Computed values

With r2SCAN, we obtain for a neutral Si vacancy (site 11 of 11) in GeSi11 [Cm] (36-atom cell) a mean radial shift ⟨Δr⟩ of the defect's first neighbours (negative if inward) of -0.113 Å and a maximum host-atom displacement Δr_max of 0.146 Å.

With PBEsol, we obtain for the (110) surface of RbAuO [I4/mmm] (7.0 Å film) an IP of 3.29 eV.

With PBE, we obtain for O substituting for N (next to 3 Ge) in Zr3Ge3N8 [R3] (1 in 16) a lattice parameter a of 10.23 Å, a length of lattice vector c of 6.515 Å, an avg. dopant–NN distance (3 neighbors) of 2.079 Å and a volumetric strain based on volume per atom of 2.317 %.

Calculations on the (010) face of iron nickel germanide FeNiGe2 [Pmn2_1, No. 31] (thickness t = 16.4 Å) with PBEsol (remark: doubtful) yield a mean nearest-neighbour distance of 2.330 Å, a slab thickness between the outermost nuclei of 15.68 Å and a shortest interatomic distance of 2.308 Å.